First-principles data

V_O–La complex (2 La in place of 2 Hf adjacent to the vacancy) near the HfO2/In2O3 interface (both amorphous), 2.0 Å into the amorphous HfO2 from interface 1 | DFT-r2SCAN (remark: one site in one model; shallow levels aren't counted) | stable defect charge from VBM to CBM of amorphous In2O3 0.00 e